[HSE06 + Boltzmann transport with a constant mean free path] Li5Ni3N3 in P-62m, r2SCAN structure (remark: the same calculation in r2SCAN missed its lab check; so anisotropic that a polycrystal's value can lie far from the mean; numerically unsure, as it hardly conducts in one direction): apparent carrier density 1/(e·abs(⟨RH⟩)) at 295 K = 1.36 ×10²² cm⁻³
[ωB97X-D3(BJ)] gaseous GeCl2(PMe3), name: dichloro(trimethylphosphine)germanium: germanium–chlorine distance (centre to ligand) = 2.260 Å, r(Ge-P) = 2.430 Å, Cl–Ge–Cl valence angle = 100 deg, Cl-Ge-P bond angle = 86 deg
[r²SCAN+rVV10] hydroxylated α-cristobalite SiO2(101) with 4.9 single silanols per nm², reaction O-SiH(NMe2)2* + H → O-Si(NMe2)2* + H2 (hydrogen abstraction by a radical; following O-H* + SiH(NMe2)3 → O-SiH(NMe2)2* + HNMe2; the grafted Si is bonded to one O of the surface), 1.63 nm² simulation cell: Bader atomic charge Q(Si) of the reacting atom in the transition-state structure = 3.06 e
[r²SCAN] diffusion of the pair of substitutional Cu and a vacancy on Ti sites in bulk rock-salt TiN (remark: not checked against measurements): migration energy = 2.91 eV
[RPA@PBEsol//r²SCAN+rVV10] SiH4 over chlorinated rutile TiO2(110) bearing Cl at 2.6 nm⁻² in terminal and 2.6 nm⁻² in bridging sites, coverage 0.87 × 10¹⁴ cm⁻², molecular state (remark: not checked against measurements; depends on the slab's thickness; at best metastable, as a reacted form is lower in r2SCAN+rVV10): adsorption energy (negative if bound) = -0.43 eV
[scalar-relativistic LDA] Os + Bi system (two neutral atoms in free space), collision: head-on, energy: CM frame, electronic state: lowest found (remark: not checked against measurements; lacks spin-orbit coupling, which matters here): distance of closest approach r0 at E = 1 eV = 1.926 Å, distance of closest approach r0 at E = 3 eV = 1.873 Å, distance of closest approach r0 at E = 10 eV = 1.747 Å, distance of closest approach r0 at E = 30 eV = 1.560 Å, distance of closest approach r0 at E = 100 eV = 1.297 Å
[RPBE//rev-vdW-DF2] reaction Ir(C2H4)2(acac)(g) + 1/2 chd(g) → Ir(s) + Hacac(g) + 1/2 C6H6(g) + 2 C2H4(g), Hacac: acetylacetone (enol), acac: acetylacetonate, chd: 1,3-cyclohexadiene (remark: this method missed its lab check, putting depositions too far uphill): electronic energy of reaction = -0.84 eV, reaction Gibbs energy at 200 °C with all gaseous species at partial pressures of 1 bar = -2.51 eV, reaction Gibbs energy at 300 °C with all gaseous species at partial pressures of 1 bar = -2.82 eV, reaction Gibbs energy at 400 °C with all gaseous species at partial pressures of 1 bar = -3.13 eV
[HSE] 4H-SiC in P63mc, C on Si's site next to interstitial H, 4H polytype, charge 0, spin 1/2, on the hexagonal site of Si, about Cs symmetry: integrated spin density summed over all C sites = 0.71 electrons, integrated spin density summed over all H sites = 0.05 electrons, integrated spin density summed over all Si sites = 0.23 electrons
[RPBE on rescaled r²SCAN geometries] an extra Cl atom in amorphous Ti35Si22N43, mean over cells, without zero-point energy (remark: not checked against measurements; the chain of hops may not join up in DFT; for H in metallic glasses such barriers are mostly above the measured ones; a learned potential made the glass): activation energy for permeation per atom relative to Cl2 gas = 2.53 eV
[harmonic transition-state theory on rev-vdW-DF2] Ti(CH3)Cl3* + H* → Ti(CH3)Cl2* + HCl* on Si-terminated C54-TiSi2(111) (remark: this method missed its lab check on barriers; a pose that displaces a surface atom is lower): log10 kb (s⁻¹ per site, unit coverages) at 300 °C = 10.0
[HSE06 on r²SCAN geometries] indium zinc oxide (amorphous, 2 In per 1 Zn), O atom (neighbours In at 2.12 Å (which has 5 O), In at 2.16 Å (5 O), In at 2.20 Å (4 O), In at 2.30 Å (6 O); 2.41 Å from the defect) at an O vacancy (charge +1; the missing O was bonded to 3 In and 1 Zn; nearest metals In at 1.8 Å, In at 2.2 Å, Zn at 2.2 Å, In at 2.8 Å and In at 3.6 Å) (remark: not checked against measurements; a learned potential made the glass; it may ionize in a larger cell; this form is never the stable one in HSE06): contact hyperfine parameter for O-17 = -71.6 MHz, principal ¹⁷O HFCC (smallest in magnitude) = -62.5 MHz, intermediate-magnitude principal value of the ¹⁷O hyperfine tensor = -62.7 MHz, principal ¹⁷O HFCC (largest in magnitude) = -89.7 MHz
[GGA-PBEsol] isolated Ir adatom on Cu(111) at an A step (square microfacet) (remark: the same calculation in r2SCAN+rVV10 missed its lab check on barriers; the adatom is metastable, as it's lower once it enters or rearranges the surface): hopping activation energy on the upper side of the step, on the terrace = 0.149 eV, diffusion barrier for hopping along the lower step edge = 0.626 eV, hopping barrier for interlayer transport down the step, measured from the upper-edge site = 1.461 eV, ES barrier for descent by hopping, E_saddle(step) − E_saddle(terrace) = 1.107 eV, step-descent barrier by exchange, from the upper step edge = 0.024 eV, ΔEES for the exchange mechanism, ETS(descent) − ETS(terrace) = -0.330 eV
[LAK on r²SCAN geometries] amorphous InGaZnO4, Ga atom (bonded to 4 O; 2.90 Å from the defect) at an O vacancy holding one H (charge +1; as H on metal; the missing O was bonded to 2 Ga and 1 Zn; nearest metals Ga at 1.8 Å, Zn at 1.8 Å, Ga at 2.9 Å, Zn at 3.8 Å and Ga at 3.9 Å) (remark: such values missed their lab check; a learned potential made the glass): ⁷¹Ga quadrupole coupling C_Q (eQV_zz/h) = 28.9 MHz
[HSE06 band edges on the r²SCAN+rVV10 line-up] Pd(001)/P4mm-KNbO3(001)/Pd(001) junction in short circuit, 16 cation planes thick, ending in NbO2 below and KO above, fcc Pd strained to fit the film, abrupt single-domain model, polarized toward the top interface (remark: this method missed its lab check; carriers spilled into the film in r2SCAN+rVV10, so barriers and fields reflect a pinned band edge, not the interface): electron barrier height for polarization directed away from the interface = 0.21 eV, electron Schottky barrier height with polarization pointing toward the interface = 0.74 eV, Φp (P pointing away from the interface) = 2.70 eV, hole injection barrier at the electrode to which the polarization points = 2.17 eV
[PBE0-D3(BJ)/SMD//B3LYP-D4 with no outer waters and a literature proton hydration energy] [Cr(OH)(H2O)5]2+ = [Cr(OH)2(H2O)4]+ + H+ (aqueous) (remark: the same calculation in ωB97M-V/SMD missed its lab check; the method's mean absolute error on like measurements is 4.1 log units): ionisation constant pKa at 25 °C = 2.3
[PBE0-D3(BJ) on r²SCAN+rVV10 geometries] hydrogenated amorphous silicon carbonitride (SiCN:H) with 39% H (modelled as Si36N22C28H54), reaction Si-N + HCl → Si-Cl + H-N of one molecule with one Si-N bond, at one 1.77 Å bond picked as typical, with the attacked Si bonded to 1 N and 3 C, and the leaving N to 3 Si at angles of 113° and 119° to the bond (remark: the glass is a bond-switching model): calculated HOMO–LUMO gap at Γ of the initial molecule-free cell = 5.49 eV, calculated Eg (supercell, Γ, pre-reaction complex) = 5.51 eV, calculated HOMO–LUMO gap of the product cell at Γ = 5.36 eV
[transition-state theory on RPBE//r²SCAN+rVV10] otherwise H-terminated Si(001)-(2×1) with rebonded SB steps, reaction CH3* + H* → CH4(g) (recombinative desorption) at two neighbouring rebonded atoms at a step's foot (Si-CH3 and Si-H), 4.73 nm² simulation cell (remark: r2SCAN+rVV10 missed its lab check on barriers; a state with two lone dangling bonds may have a lower, spin-polarized form): log10(k/s⁻¹) at 400 °C = -7.9, log10(k/s⁻¹) at 600 °C = -3.0, log10(k/s⁻¹) at 800 °C = 0.0, log10(k/s⁻¹) at 1000 °C = 2.2
[r²SCAN + spin-orbit coupling + Boltzmann transport] CuAu3 in Pm-3m (remark: the same calculation in r2SCAN missed its lab check): electron mean free path at 295 K, ρλ/ρph = 18.0 nm, current-weighted electron MFP at 295 K = 20.2 nm
[HSE06 on r²SCAN geometries] amorphous Ga2O3, Ga atom (neighbours O at 1.77, 1.82, 1.85 and 1.88 Å; nearest metal Ga at 2.75 Å; 4.29 Å from the defect) at an O vacancy holding one H (charge 0; as H on metal; the missing O was bonded to 3 Ga; nearest metals Ga at 1.8 Å, Ga at 1.9 Å, Ga at 2.1 Å, Ga at 3.1 Å and Ga at 3.3 Å) (remark: a learned potential made the glass; this form is never the stable one in HSE06): spin-up minus spin-down s-electron count in the atomic PAW sphere = 0.003 electrons, spin-up minus spin-down p occupancy of the atom's PAW sphere = 0.000 electrons, d component of the site-projected spin magnetisation (PAW sphere) = 0.002 electrons
[LAK on r²SCAN geometries] amorphous In-Ga-Zn-O (In:Ga:Zn = 5:1:3), In atom (neighbours O at 2.11, 2.18, 2.19, 2.19, 2.28 and 2.52 Å; nearest metal Zn at 3.03 Å; 4.16 Å from the defect) at interstitial H (charge 0; as H on metal; nearest metals Zn at 1.7 Å, In at 2.2 Å, Zn at 2.6 Å, Ga at 3.0 Å and Ga at 3.2 Å) (remark: a learned potential made the glass; the structure isn't a minimum in HSE06; the isotropic part lacks core polarization; this form is never the stable one in HSE06): isotropic hyperfine interaction with the indium-115 nucleus = -37.3 MHz, smallest-magnitude principal value of the ¹¹⁵In hyperfine tensor = -33.9 MHz, principal ¹¹⁵In hyperfine coupling constant of intermediate magnitude = -38.8 MHz, principal ¹¹⁵In hyperfine coupling constant of greatest magnitude = -39.1 MHz
[RPBE//r²SCAN+rVV10] β-Si3N4(0001) with 6.0 NH2 and 6.0 NH per nm², reaction N-SiH3* + NH2 → N-SiH2* + NH3 (hydrogen abstraction by a radical; following N-H* + SiH3(NiPr2) → N-SiH3* + HNiPr2; the grafted Si is bonded to one NH of the surface), 1.50 nm² cell (remark: not checked against measurements): ΔE‡ relative to the adsorbed reactants = -0.02 eV, barrier height measured from the separated reactants = 0.00 eV, E(TS) − E(adsorbed products) = 0.99 eV, overall ΔE‡ including the desorption step (greatest rise from any state to any that follows it) = 0.02 eV
[ωB97M-V//r²SCAN+rVV10] amorphous HfO2 with 6.7×10¹⁴ OH/cm², reaction [C4H9S]* + HfCp2Cl2 → Cl* + [C4H9S]Hf(C5H5)2Cl (HfCp2Cl2 = dichlorobis(cyclopentadienyl)hafnium) at a full inhibitor layer of butanethiol (bound by BuSH + OH* → C4H9S* + H2O; 3.3 per nm²), 1.19 nm² periodic slab model (remark: not checked against measurements; an unconfirmed saddle; one patch of a glass that a learned potential made): energy of the transition state with respect to the separated reactants = -0.28 eV, energy barrier with respect to the adsorbed state = 0.69 eV
[ωB97X-D3(BJ)] gaseous WCl5(OMe2)⁺, singlet, cation of: pentachloro(dimethyl ether)tungsten: net Hirshfeld charge on the W atom = 0.63 e, least positive chlorine partial atomic charge (Hirshfeld) = -0.01 e, maximum Hirshfeld atomic charge q_max(Cl) = 0.09 e, Hirshfeld charge on the dimethyl ether ligand = 0.32 e
[ωB97M-V//r²SCAN+rVV10] AlCl3 adsorbed on fluorinated bixbyite Y2O3(111), with 3.1 bridging F per nm², coverage 0.52 per nm², intact (remark: not checked against measurements; counts from the monomer, though the vapour can be largely dimers): adsorption energy (negative if bound) = -3.66 eV
[transition-state theory with Eckart tunneling on r²SCAN-D4//ωB97X-D3(BJ)] gas-phase ligand exchange NiCp2 + AlCl3 → NiCpCl + AlCpCl2 (remark: not checked against measurements; in ωB97M-V at 300 °C it's limited by the products' separation, so only an upper bound; overstated, as the saddle lies below the reactants): log10 rate constant (cm3 molecule-1 s-1, 100 °C, high-P limit) = -17.3, log10 rate constant (cm3 molecule-1 s-1, 200 °C, high-P limit) = -15.4, log10 rate constant (cm3 molecule-1 s-1, 300 °C, high-P limit) = -14.1, log10 rate constant (cm3 molecule-1 s-1, 400 °C, high-P limit) = -13.3
[r²SCAN + a Boltzmann size-effect model] CaCu5-type YCu5, monocrystalline with (10-10) top facet, current flow in the plane of that facet and normal to [0001], zero surface specularity (remark: not checked against measurements; its bulk resistivity comes from a calculation that missed its lab check): thin-film resistivity at 295 K and 5 nm thickness = 19.3 μΩ cm, thin-film resistivity at 295 K and 10 nm thickness = 16.2 μΩ cm, thin-film resistivity at 295 K and 20 nm thickness = 14.2 μΩ cm
[r²SCAN ΔSCF on r²SCAN+rVV10 geometries] pristine RuAl(110), surface Ru atom (bonded to 6 Al and 4 Ru, and to C and Si of the adsorbate; 0.3 Å above the adsorbate-free surface's top heavy atom) beside reacted SiMe3(NHSiMe3) (split into C5H16NSi2 (on Ru) and CH3 (on Ru)), coverage = 1.00/nm2 (remark: its lab check passed, but had no case like this; its calibration, in a metal, may not carry over; other products may be lower): Ru 3d5/2 core-level binding energy (CLBE, Fermi-level reference, aligned to one measured peak) = 279.08 eV
[r²SCAN+rVV10] Hf0.5Zr0.5O2 (polar orthorhombic Pca2₁) doped with Gd on 6.25% of the cation sublattice and charge-balanced by vacancies on 1.56% of O sites, (111) thin film, in-plane biaxial strain +3%, one Hf15Zr15Gd2O63 quasirandom supercell, homogeneous ferroelectric switching with the path passing through the tetragonal polymorph (remark: this method missed its lab check; real films switch at far lower fields): theoretical intrinsic coercivity from the steepest slope of the polarization-reversal path, forward = 11.0 MV/cm, backward-switching intrinsic Ec, from the steepest gradient of the energy–polarization path = 2.6 MV/cm
[r²SCAN + a Boltzmann size-effect model] CrB-type calcium monosilicide, (010) single crystal, transport along [001], fully diffuse surface scattering (p = 0) (remark: not checked against measurements; its bulk resistivity comes from a calculation that missed its lab check): square-wire resistivity at 295 K and 5 nm linewidth = 51.8 μΩ cm, square-wire resistivity at 295 K and 10 nm linewidth = 38.0 μΩ cm, square-wire resistivity at 295 K and 20 nm linewidth = 30.8 μΩ cm
[r²SCAN+rVV10] amorphous Si4O5N2, reaction Si-O + NH3 → Si-NH2 + H-O of one molecule with one Si-O bond, at one 1.65 Å bond picked for a low transition state, with the attacked Si bonded to 2 O and 2 N, and the leaving O to 2 Si at an angle of 91° to the bond, at the transition state (remark: a learned potential made the glass): Bader effective charge of the Si being attacked = 3.15 e, net atomic charge of the leaving O from Bader analysis = -1.52 e, Bader charge of the nitrogen from the molecule = -1.58 e, QTAIM charge of the transferred H atom = 0.56 e
[harmonic transition-state theory on RPBE//rev-vdW-DF2] conversion of adsorbed C2H5 and adsorbed oxygen into adsorbed C2H4 and adsorbed OH on Rh(211): base-10 logarithm of the per-site forward rate constant in s⁻¹ at 200 °C and unit coverages = -0.9, base-10 logarithm of the per-site forward rate constant in s⁻¹ at 300 °C and unit coverages = 1.4, base-10 logarithm of the per-site forward rate constant in s⁻¹ at 400 °C and unit coverages = 3.0, log10 kb (s⁻¹ per site, unit coverages) at 300 °C = -2.0
[PBEsol + Boltzmann transport with a constant relaxation time] In5Bi3 in I4/mcm, #140, r2SCAN-relaxed structure (remark: the same calculation in r2SCAN missed its lab check on Hall coefficients for a constant mean free path; without dispersion, so weakly bound layers or chains may lie too far apart; a component's sign depends on the scattering that is assumed; may not be converged): ordinary Hall effect (OHE) coefficient in a weak a-axis magnetic field at 295 K (negative for electrons) = -2.97 ×10⁻¹⁰ m³/C, initial slope dρ_H/dB of the ordinary Hall resistivity at 295 K for B ∥ c (negative if electron-like) = 0.212 ×10⁻¹⁰ m³/C, direction-averaged ordinary low-field Hall coefficient RH at 295 K (negative for electrons) = -1.91 ×10⁻¹⁰ m³/C